DFT results

Q: What does r2SCAN molecular dynamics give for the recoil ejection of H from the surface of Si(111), with one CH3 on each top Si atom (T = 0 K, cell area A = 1.15 nm², E_recoil = 5.272 eV, outward and ⊥ surface, outermost H bound to 1 surface C, single trajectory)?
A: The greatest force pulling the H back is 3.91 eV/Å, the rise of the H at the greatest force is 0.88 Å, the angle of its flight from the normal (as the H comes clear) is 58 degrees, the kinetic energy of its lateral motion (as the H comes clear) is 0.16 eV, the kinetic energy of the slab (as the H comes clear) is 0.26 eV and the largest displacement in the slab (as the H comes clear) is 0.65 Å.